Calculated properties

At the PET-OMAD-S (machine-learned potential) level, Ni3O2 (R-3m) (remark: without LO-TO splitting) shows an ω_max(Γ) of 687 1/cm. According to PET-MAD-S 1.6 (machine-learned potential), MgZnSe2 (R-3m) (remark: without LO-TO splitting) has an ω_max(Γ) of 276 1/cm. According to DFT (PBEsol), titanium dibromide (TiBr₂) (No. 225) (remark: without LO-TO splitting) has an ω_max(Γ) of 161 1/cm. At the r2SCAN meta-GGA level, TiNbAl2 (I-4m2) (remark: without LO-TO splitting) shows an ω_max(Γ) of 359 1/cm.